Simulation summary

1. Al4PAs3 in P-4m2, No. 115, substitutional Be on the Al site (next to 4 As), on 1 of 16 sublattice sites: r2SCAN lattice constant a 3.947 Å, c 11.26 Å, average of the 4 shortest interatomic distances from the doping site 2.294 Å, relative change in mean atomic volume -1.544 %
2. Hf5Ti2C3N4 in R3m, No. 160, substitutional Ge on the C site (next to 3 Hf and 3 Ti), with 11.1% germanium: r2SCAN lattice constant a 3.216 Å, c 54.70 Å, average of the 6 shortest interatomic distances from the doping site 2.456 Å, relative change in mean atomic volume 2.522 %
3. Ag5Cu2Al7 in P-6m2, Hg substituting for Al (site 4 of 4), 14.3% Hg: r2SCAN lattice constant a 2.916 Å, c 30.47 Å, average of the 12 shortest interatomic distances from the doping site 2.862 Å, relative change in mean atomic volume 2.974 %
4. MgSn2 in R32, No. 155: PBEsol lattice constant a 5.680 Å, c 15.83 Å